Calculated properties

Calculations on Ni₄MgIn₅Sn₂ in #111 with PBEsol+DMFT yield a maximum long-time d-shell magnetic moment in the paramagnetic phase of 0.043 μ_B, a maximum instantaneous local moment of a d shell of 0.935 μ_B and a quasiparticle mass enhancement factor m*/m_b of 1.123.
Calculations on Sc2Rh2Zn in Immm with PBEsol+DMFT yield a maximum long-time d-shell magnetic moment in the paramagnetic phase of 0.000 μ_B, a maximum instantaneous local moment of a d shell of 1.129 μ_B and a quasiparticle mass enhancement factor m*/m_b of 1.029.
Calculations on Fe₄Co₅ in #139 with PBEsol+DMFT yield a maximum long-time d-shell magnetic moment in the paramagnetic phase of 1.561 μ_B, a maximum instantaneous local moment of a d shell of 2.288 μ_B and a quasiparticle mass enhancement factor m*/m_b of 2.793.
With PBEsol+DMFT, we obtain for TiMo₃ in #71 a maximum long-time d-shell magnetic moment in the paramagnetic phase of 0.109 μ_B, a maximum instantaneous local moment of a d shell of 1.766 μ_B and a quasiparticle mass enhancement factor m*/m_b of 1.118.